Computed values

With HSE06 + Boltzmann transport with a constant mean free path, we obtain for BaNi2Si2 [No. 63] (r2SCAN-optimized geometry with lattice parameters b < a < c) (remark: the same calculation in r2SCAN missed its lab check; the mean Hall coefficient's sign depends on the scattering that is assumed) a low-field Hall coefficient R_0 for H ∥ a at T = 295 K of 1.45 ×10⁻¹⁰ m³/C, a low-field Hall coefficient R_0 for H ∥ b at T = 295 K of 5.46 ×10⁻¹⁰ m³/C, a low-field ordinary Hall coefficient R_H at 295 K for B ∥ c of -7.01 ×10⁻¹⁰ m³/C and an orientationally averaged weak-field ordinary Hall coefficient at 295 K of -0.035 ×10⁻¹⁰ m³/C. With r2SCAN + Boltzmann transport with a constant mean free path, we obtain for TiIrSi [No. 62] (r2SCAN-optimized geometry with lattice parameters b < a < c) (remark: this method missed its lab check; a component's sign depends on the scattering that is assumed; the bands' parts of the mean Hall coefficient nearly cancel, so unequal scattering could change even its sign) a low-field Hall coefficient R_0 for H ∥ a at T = 295 K of -1.47 ×10⁻¹⁰ m³/C, a low-field Hall coefficient R_0 for H ∥ b at T = 295 K of 0.640 ×10⁻¹⁰ m³/C, a low-field ordinary Hall coefficient R_H at 295 K for B ∥ c of -0.408 ×10⁻¹⁰ m³/C and an orientationally averaged weak-field ordinary Hall coefficient at 295 K of -0.414 ×10⁻¹⁰ m³/C. Calculations on Ti3B4 [No. 71] (structure optimized with r2SCAN, axes chosen so that c > b > a) with r2SCAN + Boltzmann transport with a constant relaxation time (remark: this method missed its lab check on Hall coefficients for a constant mean free path; so anisotropic that a polycrystal's value can lie far from the mean) yield a low-field Hall coefficient R_0 for H ∥ a at T = 295 K of 0.844 ×10⁻¹⁰ m³/C, a low-field Hall coefficient R_0 for H ∥ b at T = 295 K of 0.484 ×10⁻¹⁰ m³/C, a low-field ordinary Hall coefficient R_H at 295 K for B ∥ c of 0.022 ×10⁻¹⁰ m³/C and an orientationally averaged weak-field ordinary Hall coefficient at 295 K of 0.450 ×10⁻¹⁰ m³/C. Calculations on CaPtIn2 [No. 63] (r2SCAN-relaxed structure, a < c < b) with LAK + Boltzmann transport with a constant mean free path (remark: the same calculation in r2SCAN missed its lab check) yield a low-field Hall coefficient R_0 for H ∥ a at T = 295 K of 0.410 ×10⁻¹⁰ m³/C, a low-field Hall coefficient R_0 for H ∥ b at T = 295 K of 2.52 ×10⁻¹⁰ m³/C, a low-field ordinary Hall coefficient R_H at 295 K for B ∥ c of -2.09 ×10⁻¹⁰ m³/C and an orientationally averaged weak-field ordinary Hall coefficient at 295 K of 0.280 ×10⁻¹⁰ m³/C. With r2SCAN + Boltzmann transport with a constant relaxation time, we obtain for fcc Tl (crystal structure from r2SCAN) (remark: this method missed its lab check on Hall coefficients for a constant mean free path; the lattice has imaginary phonons at 295 K in one or more functionals) an ordinary Hall coefficient for ω_cτ ≪ 1 at 295 K (R_H < 0 for electrons) of 0.086 ×10⁻¹⁰ m³/C. Calculations on LiPd2Sn [Fm-3m] (r2SCAN structure) with r2SCAN with spin–orbit coupling + Boltzmann transport with a constant relaxation time (remark: the same calculation in r2SCAN missed its lab check on Hall coefficients for a constant mean free path; the lattice has imaginary phonons at 295 K in one or more functionals) yield an ordinary Hall coefficient for ω_cτ ≪ 1 at 295 K (R_H < 0 for electrons) of 0.240 ×10⁻¹⁰ m³/C. Calculations on Pd5SnP [No. 123] (crystal structure from r2SCAN) with r2SCAN with spin–orbit coupling + Boltzmann transport with a constant relaxation time (remark: the same calculation in r2SCAN missed its lab check on Hall coefficients for a constant mean free path; the mean Hall coefficient's sign depends on the scattering that is assumed) yield a low-field Hall coefficient R_0 for H ∥ a at T = 295 K of 2.19 ×10⁻¹⁰ m³/C, a low-field ordinary Hall coefficient R_H at 295 K for B ∥ c of -0.387 ×10⁻¹⁰ m³/C and an orientationally averaged weak-field ordinary Hall coefficient at 295 K of 1.33 ×10⁻¹⁰ m³/C. Calculations on LuNiGa [No. 62] (r2SCAN-optimized geometry with lattice parameters b < a < c) with r2SCAN + Boltzmann transport with a constant relaxation time (remark: this method missed its lab check on Hall coefficients for a constant mean free path; so anisotropic that a polycrystal's value can lie far from the mean) yield a low-field Hall coefficient R_0 for H ∥ a at T = 295 K of -0.215 ×10⁻¹⁰ m³/C, a low-field Hall coefficient R_0 for H ∥ b at T = 295 K of -3.99 ×10⁻¹⁰ m³/C, a low-field ordinary Hall coefficient R_H at 295 K for B ∥ c of -0.337 ×10⁻¹⁰ m³/C and an orientationally averaged weak-field ordinary Hall coefficient at 295 K of -1.51 ×10⁻¹⁰ m³/C. With RPBE + Boltzmann transport with electron-phonon scattering, we obtain for L12 TaRh3 [Pm-3m] (remark: the same calculation in r2SCAN missed its lab check on Hall coefficients for a constant mean free path) an ordinary Hall coefficient for ω_cτ ≪ 1 at 295 K (R_H < 0 for electrons) of 3.87 ×10⁻¹⁰ m³/C and a phonon-limited μ_H(295 K) of 41 cm²/Vs. With r2SCAN with spin–orbit coupling + Boltzmann transport with a constant relaxation time, we obtain for La3MgBi5 [No. 193] (crystal structure from r2SCAN) (remark: the same calculation in r2SCAN missed its lab check on Hall coefficients for a constant mean free path; without dispersion, so weakly bound layers or chains may lie too far apart; a component's sign depends on the scattering that is assumed) a low-field Hall coefficient R_0 for H ∥ a at T = 295 K of -13.2 ×10⁻¹⁰ m³/C, a low-field ordinary Hall coefficient R_H at 295 K for B ∥ c of 1.55 ×10⁻¹⁰ m³/C and an orientationally averaged weak-field ordinary Hall coefficient at 295 K of -8.26 ×10⁻¹⁰ m³/C. Calculations on TiP [P63/mmc] (r2SCAN structure) with r2SCAN + Boltzmann transport with a constant mean free path (remark: this method missed its lab check; the mean Hall coefficient's sign depends on the scattering that is assumed; the bands' parts of the mean Hall coefficient nearly cancel, so unequal scattering could change even its sign) yield a low-field Hall coefficient R_0 for H ∥ a at T = 295 K of 0.175 ×10⁻¹⁰ m³/C, a low-field ordinary Hall coefficient R_H at 295 K for B ∥ c of -2.17 ×10⁻¹⁰ m³/C and an orientationally averaged weak-field ordinary Hall coefficient at 295 K of -0.606 ×10⁻¹⁰ m³/C. With r2SCAN + Boltzmann transport with a constant mean free path, we obtain for Hf2Pd [No. 227] (crystal structure from r2SCAN) (remark: this method missed its lab check; it has a gap, or nearly one, in some functional, so may be no metal) an ordinary Hall coefficient for ω_cτ ≪ 1 at 295 K (R_H < 0 for electrons) of 4.58 ×10⁻¹⁰ m³/C. With LAK + Boltzmann transport with a constant relaxation time, we obtain for Li2PtSb [F-43m] (r2SCAN structure) (remark: the same calculation in r2SCAN missed its lab check on Hall coefficients for a constant mean free path) an ordinary Hall coefficient for ω_cτ ≪ 1 at 295 K (R_H < 0 for electrons) of 2.32 ×10⁻¹⁰ m³/C. With LAK + Boltzmann transport with a constant mean free path, we obtain for Sr2Pd2Al [Fdd2] (r2SCAN structure, axes c < a < b) (remark: the same calculation in r2SCAN missed its lab check; the mean Hall coefficient's sign depends on the scattering that is assumed) a low-field Hall coefficient R_0 for H ∥ a at T = 295 K of -1.95 ×10⁻¹⁰ m³/C, a low-field Hall coefficient R_0 for H ∥ b at T = 295 K of 3.56 ×10⁻¹⁰ m³/C, a low-field ordinary Hall coefficient R_H at 295 K for B ∥ c of 1.15 ×10⁻¹⁰ m³/C and an orientationally averaged weak-field ordinary Hall coefficient at 295 K of 0.924 ×10⁻¹⁰ m³/C. With LAK + Boltzmann transport with a constant relaxation time, we obtain for LaMgRh [No. 62] (r2SCAN-optimized geometry with lattice parameters b < a < c) (remark: the same calculation in r2SCAN missed its lab check on Hall coefficients for a constant mean free path; so anisotropic that a polycrystal's value can lie far from the mean) a low-field Hall coefficient R_0 for H ∥ a at T = 295 K of -2.96 ×10⁻¹⁰ m³/C, a low-field Hall coefficient R_0 for H ∥ b at T = 295 K of -2.20 ×10⁻¹⁰ m³/C, a low-field ordinary Hall coefficient R_H at 295 K for B ∥ c of 2.04 ×10⁻¹⁰ m³/C and an orientationally averaged weak-field ordinary Hall coefficient at 295 K of -1.04 ×10⁻¹⁰ m³/C. With r2SCAN + Boltzmann transport with a constant mean free path, we obtain for YOsB4 [No. 55] (r2SCAN-relaxed structure, c < a < b) (remark: this method missed its lab check) a low-field Hall coefficient R_0 for H ∥ a at T = 295 K of -8.08 ×10⁻¹⁰ m³/C, a low-field Hall coefficient R_0 for H ∥ b at T = 295 K of -8.76 ×10⁻¹⁰ m³/C, a low-field ordinary Hall coefficient R_H at 295 K for B ∥ c of -9.07 ×10⁻¹⁰ m³/C and an orientationally averaged weak-field ordinary Hall coefficient at 295 K of -8.64 ×10⁻¹⁰ m³/C. Calculations on A15 Ta3Sn with r2SCAN + Boltzmann transport with electron-phonon scattering (remark: this method missed its lab check on Hall coefficients for a constant mean free path; the mean free path is too short for Boltzmann transport to be reliable) yield an ordinary Hall coefficient for ω_cτ ≪ 1 at 295 K (R_H < 0 for electrons) of 4.79 ×10⁻¹⁰ m³/C and a phonon-limited μ_H(295 K) of 2.4 cm²/Vs. Calculations on LaRhZn [No. 62] (r2SCAN-optimized geometry with lattice parameters b < a < c) with r2SCAN + Boltzmann transport with a constant mean free path (remark: this method missed its lab check; a component's sign depends on the scattering that is assumed; so anisotropic that a polycrystal's value can lie far from the mean) yield a low-field Hall coefficient R_0 for H ∥ a at T = 295 K of -9.04 ×10⁻¹⁰ m³/C, a low-field Hall coefficient R_0 for H ∥ b at T = 295 K of -1.47 ×10⁻¹⁰ m³/C, a low-field ordinary Hall coefficient R_H at 295 K for B ∥ c of -0.802 ×10⁻¹⁰ m³/C and an orientationally averaged weak-field ordinary Hall coefficient at 295 K of -3.77 ×10⁻¹⁰ m³/C. Calculations on Rh3Te2 [No. 63] (r2SCAN-relaxed structure, a < c < b) with LAK + Boltzmann transport with a constant mean free path (remark: the same calculation in r2SCAN missed its lab check; the mean Hall coefficient's sign depends on the scattering that is assumed; so anisotropic that a polycrystal's value can lie far from the mean) yield a low-field Hall coefficient R_0 for H ∥ a at T = 295 K of -4.35 ×10⁻¹⁰ m³/C, a low-field Hall coefficient R_0 for H ∥ b at T = 295 K of 1.05 ×10⁻¹⁰ m³/C, a low-field ordinary Hall coefficient R_H at 295 K for B ∥ c of 1.23 ×10⁻¹⁰ m³/C and an orientationally averaged weak-field ordinary Hall coefficient at 295 K of -0.692 ×10⁻¹⁰ m³/C. With r2SCAN with spin–orbit coupling + Boltzmann transport with a constant mean free path, we obtain for Pt5AlP [No. 123] (crystal structure from r2SCAN) (remark: the same calculation in r2SCAN missed its lab check; a component's sign depends on the scattering that is assumed) a low-field Hall coefficient R_0 for H ∥ a at T = 295 K of -0.592 ×10⁻¹⁰ m³/C, a low-field ordinary Hall coefficient R_H at 295 K for B ∥ c of 0.843 ×10⁻¹⁰ m³/C and an orientationally averaged weak-field ordinary Hall coefficient at 295 K of -0.114 ×10⁻¹⁰ m³/C. With PBEsol + Boltzmann transport with a constant relaxation time, we obtain for Ru3Sn7 [Im-3m] (r2SCAN structure) (remark: the same calculation in r2SCAN missed its lab check on Hall coefficients for a constant mean free path) an ordinary Hall coefficient for ω_cτ ≪ 1 at 295 K (R_H < 0 for electrons) of 10.0 ×10⁻¹⁰ m³/C. Calculations on LaMgSi2 [No. 141] (crystal structure from r2SCAN) with LAK + Boltzmann transport with a constant mean free path (remark: the same calculation in r2SCAN missed its lab check; so anisotropic that a polycrystal's value can lie far from the mean) yield a low-field Hall coefficient R_0 for H ∥ a at T = 295 K of -2.67 ×10⁻¹⁰ m³/C, a low-field ordinary Hall coefficient R_H at 295 K for B ∥ c of -3.00 ×10⁻¹⁰ m³/C and an orientationally averaged weak-field ordinary Hall coefficient at 295 K of -2.78 ×10⁻¹⁰ m³/C. Calculations on SrCu2Sn2 [C2/m] (r2SCAN structure, axes b < c < a) with r2SCAN with spin–orbit coupling + Boltzmann transport with a constant relaxation time (remark: the same calculation in r2SCAN missed its lab check on Hall coefficients for a constant mean free path) yield an orientationally averaged weak-field ordinary Hall coefficient at 295 K of 1.36 ×10⁻¹⁰ m³/C. With HSE06 + Boltzmann transport with a constant relaxation time, we obtain for CaPtSi [No. 198] (crystal structure from r2SCAN) (remark: the same calculation in r2SCAN missed its lab check on Hall coefficients for a constant mean free path) an ordinary Hall coefficient for ω_cτ ≪ 1 at 295 K (R_H < 0 for electrons) of 11.6 ×10⁻¹⁰ m³/C. With r2SCAN with spin–orbit coupling + Boltzmann transport with a constant mean free path, we obtain for SrPd2Si2 [No. 139] (crystal structure from r2SCAN) (remark: the same calculation in r2SCAN missed its lab check; a component's sign depends on the scattering that is assumed) a low-field Hall coefficient R_0 for H ∥ a at T = 295 K of 0.265 ×10⁻¹⁰ m³/C, a low-field ordinary Hall coefficient R_H at 295 K for B ∥ c of 0.575 ×10⁻¹⁰ m³/C and an orientationally averaged weak-field ordinary Hall coefficient at 295 K of 0.368 ×10⁻¹⁰ m³/C. With HSE06 + Boltzmann transport with a constant relaxation time, we obtain for CaPt5 [No. 191] (crystal structure from r2SCAN) (remark: the same calculation in r2SCAN missed its lab check on Hall coefficients for a constant mean free path; the mean Hall coefficient's sign depends on the scattering that is assumed) a low-field Hall coefficient R_0 for H ∥ a at T = 295 K of 0.237 ×10⁻¹⁰ m³/C, a low-field ordinary Hall coefficient R_H at 295 K for B ∥ c of 1.16 ×10⁻¹⁰ m³/C and an orientationally averaged weak-field ordinary Hall coefficient at 295 K of 0.543 ×10⁻¹⁰ m³/C. Calculations on epsilon-Au3In (r2SCAN-relaxed structure, a < c < b) with LAK + Boltzmann transport with a constant mean free path (remark: the same calculation in r2SCAN missed its lab check; the mean Hall coefficient's sign depends on the scattering that is assumed) yield a low-field Hall coefficient R_0 for H ∥ a at T = 295 K of -0.476 ×10⁻¹⁰ m³/C, a low-field Hall coefficient R_0 for H ∥ b at T = 295 K of 0.739 ×10⁻¹⁰ m³/C, a low-field ordinary Hall coefficient R_H at 295 K for B ∥ c of 0.337 ×10⁻¹⁰ m³/C and an orientationally averaged weak-field ordinary Hall coefficient at 295 K of 0.200 ×10⁻¹⁰ m³/C. Calculations on Heusler ScAu2In (crystal structure from r2SCAN) with PBEsol + Boltzmann transport with a constant relaxation time (remark: the same calculation in r2SCAN missed its lab check on Hall coefficients for a constant mean free path; the mean Hall coefficient's sign depends on the scattering that is assumed) yield an ordinary Hall coefficient for ω_cτ ≪ 1 at 295 K (R_H < 0 for electrons) of -0.095 ×10⁻¹⁰ m³/C. With r2SCAN + Boltzmann transport with a constant relaxation time, we obtain for Cu2Al3 [No. 164] (crystal structure from r2SCAN) (remark: this method missed its lab check on Hall coefficients for a constant mean free path) a low-field Hall coefficient R_0 for H ∥ a at T = 295 K of 2.09 ×10⁻¹⁰ m³/C, a low-field ordinary Hall coefficient R_H at 295 K for B ∥ c of 1.70 ×10⁻¹⁰ m³/C and an orientationally averaged weak-field ordinary Hall coefficient at 295 K of 1.96 ×10⁻¹⁰ m³/C. Calculations on KCu4Sb2 [No. 166] (crystal structure from r2SCAN) with HSE06 + Boltzmann transport with a constant mean free path (remark: the same calculation in r2SCAN missed its lab check; the mean Hall coefficient's sign depends on the scattering that is assumed; so anisotropic that a polycrystal's value can lie far from the mean; numerically unsure, as it hardly conducts in one direction) yield a low-field Hall coefficient R_0 for H ∥ a at T = 295 K of 16.1 ×10⁻¹⁰ m³/C, a low-field ordinary Hall coefficient R_H at 295 K for B ∥ c of 6.47 ×10⁻¹⁰ m³/C and an orientationally averaged weak-field ordinary Hall coefficient at 295 K of 12.9 ×10⁻¹⁰ m³/C. Calculations on HfOsSi [No. 189] (crystal structure from r2SCAN) with LAK + Boltzmann transport with a constant mean free path (remark: the same calculation in r2SCAN missed its lab check; a component's sign depends on the scattering that is assumed; so anisotropic that a polycrystal's value can lie far from the mean) yield a low-field Hall coefficient R_0 for H ∥ a at T = 295 K of -2.56 ×10⁻¹⁰ m³/C, a low-field ordinary Hall coefficient R_H at 295 K for B ∥ c of -13.6 ×10⁻¹⁰ m³/C and an orientationally averaged weak-field ordinary Hall coefficient at 295 K of -6.24 ×10⁻¹⁰ m³/C. With LAK + Boltzmann transport with a constant mean free path, we obtain for SrZn11 [No. 141] (crystal structure from r2SCAN) (remark: the same calculation in r2SCAN missed its lab check; the mean Hall coefficient's sign depends on the scattering that is assumed) a low-field Hall coefficient R_0 for H ∥ a at T = 295 K of 2.53 ×10⁻¹⁰ m³/C, a low-field ordinary Hall coefficient R_H at 295 K for B ∥ c of 0.260 ×10⁻¹⁰ m³/C and an orientationally averaged weak-field ordinary Hall coefficient at 295 K of 1.77 ×10⁻¹⁰ m³/C.